C14H13N3 (P-1) by r2SCAN+rVV10 -> hole mass 15° off the (010) normal 4.9 m0, hole effective mass m_h* at 23° from the (001) normal 12 m0, hole effective mass at 19° from the a axis 19 m0
Zn(OH)F (Pnma) by r2SCAN meta-GGA -> hole mass along the b-axis 0.71 m0, hole effective mass along the c axis 5.2 m0, hole effective mass along the a axis 17 m0
Tl2TaBr4Cl2 (C2/m) by r2SCAN+rVV10 -> hole effective mass along the a axis 2.4 m0, hole mass along the b-axis 3.6 m0, hole effective mass perpendicular to the ab plane 16 m0
Ba3Ga3N5 (C2/c) by r2SCAN meta-GGA -> hole effective mass m_h* at 8° from the (001) normal 2.1 m0, hole mass along the b-axis 2.2 m0, hole effective mass at 8° from the a axis 6.2 m0
NaFeI4 (I-4) by r2SCAN+U+rVV10 -> effective mass of holes in the a–b plane 4.8 m0, hole effective mass along the c axis 4.5 m0
SbOBr (C2/m) by r2SCAN+rVV10 -> hole effective mass at 2° from the a axis 0.36 m0, hole mass along the b-axis 1.1 m0, hole effective mass m_h* at 2° from the (001) normal 8.0 m0
Rb3HgNi2F9 (P-3m1) by r2SCAN+U -> effective mass of holes in the a–b plane 4.3 m0, hole effective mass along the c axis 5.1 m0
Tl2MnFeCl6 (C2/m) by r2SCAN+U+rVV10 -> effective mass of holes at 16° to the bc-plane normal 2.9 m0, hole mass along the b-axis 7.8 m0, hole band mass in a direction inclined at 16° to [001] 14 m0
Na2CuHgBr6 (P1) by r2SCAN+rVV10 -> hole mass 11° off [011] 4.2 m0, hole mass 17° off [11−1] 13 m0, hole mass 15° off [1−11] 17 m0
C4H12N2O13Sr2 (P-1) by r2SCAN+rVV10 -> effective hole mass m_h parallel to [101] 3.2 m0
ordered Rb1.5K0.5NaBi (P3m1) by r2SCAN+rVV10 -> effective mass of holes in the a–b plane 1.6 m0, hole effective mass along the c axis 3.6 m0
KPuSnS3 (P21/m) by r2SCAN+rVV10 -> hole mass along the b-axis 0.67 m0, hole effective mass at 2° from the a axis 27 m0
SnV3O8 (Cm) by r2SCAN+U -> hole mass along the b-axis 4.7 m0
Na3Tl3CrBr8 (C2/m) by r2SCAN+U+rVV10 -> hole effective mass at 6° from the a axis 3.5 m0, hole mass along the b-axis 9.8 m0, hole effective mass m_h* at 6° from the (001) normal 12 m0
Na2W2O7 (Cmc21) by r2SCAN meta-GGA -> hole effective mass along the a axis 1.1 m0, hole effective mass along the c axis 21 m0
MgScVS4 (Imma) by r2SCAN meta-GGA -> hole effective mass along the a axis 9.8 m0, hole effective mass along the c axis 15 m0, hole mass along the b-axis 18 m0